According to DFT (r2SCAN), tetragonal ZrCuP (I4/mmm) has a mean Zr Bader volume of 13.8 Å3, a mean Cu Bader volume of 12.0 Å3 and a mean P Bader volume of 19.4 Å3.